{"formula": "CdBi2", "sg": "I4_122", "xc": "PET-OMAD-S (machine-learned potential)", "energy of formation [eV/atom]": 0.11}
{"formula": "Ga4In3Sb7", "sg": "R3m", "xc": "LDA", "remark": "doubtful: it includes the strain energy of another functional's geometry", "energy of formation [eV/atom]": -0.07}
{"formula": "MnFeTiO5", "sg": "Cm", "xc": "PBEsol", "energy of formation [eV/atom]": -2.04}
{"formula": "Ta4WN5", "sg": "P-6m2", "xc": "PET-OMat-S (machine-learned potential)", "energy of formation [eV/atom]": -0.99}
{"formula": "Pb2Au3Sb3O8", "sg": "R32", "xc": "WC", "remark": "doubtful: it includes the strain energy of another functional's geometry", "energy of formation [eV/atom]": -0.57}
{"formula": "MoRe", "sg": "Cmmm", "xc": "PET-OMAD-S (machine-learned potential)", "energy of formation [eV/atom]": 0.10}
{"formula": "spinel mercury indium sulfide", "xc": "PBEsol", "energy of formation [eV/atom]": -0.51}
{"formula": "GeTiO2Te", "sg": "I4mm", "xc": "PBEsol", "energy of formation [eV/atom]": -1.58}